1. the aqueous cleavage of the Si-N bond of SiCl(OH)2-NHSiH3 (a cluster model of nitride with leftover Cl) by HF2⁻ with NH4⁺, 3 further explicit waters, etchant at 1 mol/L, its parts already together, associative path: B3LYP-D4/C-PCM (remark: this method missed its lab check; ωB97M-V's Si-N barriers are far below those from measured etch rates) free energy rise between the two structures that determine the ωB97M-V barrier (25 °C) 45.4 kJ mol⁻¹
2. fully OH-capped 4H-SiC(0001) surface, one OH per topmost Si, ordered monolayer of the aminosilane C12H29NSi (O-H* + R-SiMe2(NMe2) → O-SiMe2R* + HNMe2, R = octyl), Γ = 2.44 molecules nm⁻², 1/cell: BEEF-vdW on rev-vdW-DF2 geometries (remark: this kind of calculation missed its lab check; on the hexagonally stacked one of this polytype's two terraces; such changes were mostly too negative; the uncoated slab has two close forms, which differ in work function) Φ_coated − Φ_uncoated (step in E_vac at zero band bending) -0.17 eV
3. amorphous HfO2 sandwiched between TaN(001) electrodes with 4.8 additional O atoms/nm², Ta atom (bonded to 1 H at 1.75 Å and 5 N at 2.13 to 2.34 Å; bonded to the added H; 4.5 Å into the electrode from the electrode's other outer plane) at interstitial H (3.2 Å into the electrode from the electrode's outer plane) in a stack: LAK ΔSCF on r2SCAN geometries (remark: atoms' shifts narrowly missed their lab check; one small model of the interface; the stack has a lower, rebuilt form) Ta 4f binding-energy shift from gaseous TaF5 (Fermi-level reference for the solid, vacuum-level reference for the gas) -11.88 eV, ΔBE of Ta 4f (reference: mean line inside the electrode, defect absent) -0.10 eV
4. gaseous LaCl2(OtBu), name: (tert-butoxo)dichlorolanthanum: binary-encounter-Bethe (BEB) theory on G0W0 levels//ωB97X-D3(BJ) (remark: not checked against measurements) Maxwellian electron-impact ionization rate coefficient at Te = 2 eV 6.1e-16 m³/s, Maxwellian electron-impact ionization rate coefficient at Te = 3 eV 5.4e-15 m³/s, Maxwellian electron-impact ionization rate coefficient at Te = 5 eV 3.6e-14 m³/s, Maxwellian electron-impact ionization rate coefficient at Te = 10 eV 1.9e-13 m³/s
5. Hf on Si's site near the interface of monoclinic HfO2(001) on amorphous SiO2, 6.3 Å into the amorphous SiO2 from interface 2, at a site bonded to 4 O: TASK (remark: one site in one model; shallow levels aren't counted) stable charge across the gap of monoclinic HfO2 0.00 e
6. gaseous Zn(OH)(iPr-amd), name: (N,N'-diisopropylacetamidinato)(hydroxo)zinc: G0W0@ωB97X-D3(BJ)//ωB97X-D3(BJ) (remark: not checked against measurements) electron binding energy of occupied level 8, numbered downward from the highest with degenerate levels taken together 12.6 eV, electron binding energy of occupied level 9, numbered downward from the highest with degenerate levels taken together 13.0 eV, electron binding energy of occupied level 10, numbered downward from the highest with degenerate levels taken together 13.7 eV, electron binding energy of occupied level 11, numbered downward from the highest with degenerate levels taken together 13.8 eV, electron binding energy of occupied level 12, numbered downward from the highest with degenerate levels taken together 14.1 eV, electron binding energy of occupied level 13, numbered downward from the highest with degenerate levels taken together 14.3 eV
7. elementary step SiCl2* → SiCl* + Cl* on the Si-terminated (110) surface of Mo3Si at a preadsorbed Si coverage of 14.8 nm⁻², in-plane cell area 1.35 nm²: RPBE//rev-vdW-DF2 (remark: the surface itself rearranges; the layer rearranges into a higher form than its reference, and a lower one may exist; the layer has a lower arrangement that the search missed) reverse activation energy relative to the separately adsorbed products 0.66 eV
8. reaction MoCl5(g) + 9/2 SiH3N(CH3)2(g) → MoSi2(s) + 9/2 CH3NCH2(g) + 5/2 SiCl2(g) + 9 H2(g): rev-vdW-DF2 (remark: this method missed its lab check, putting depositions too far uphill) ΔE_elec of reaction 5.05 eV, Gibbs reaction energy at 200 °C, all gases at 1 bar each -2.46 eV, Gibbs reaction energy at 300 °C, all gases at 1 bar each -3.78 eV, Gibbs reaction energy at 400 °C, all gases at 1 bar each -5.11 eV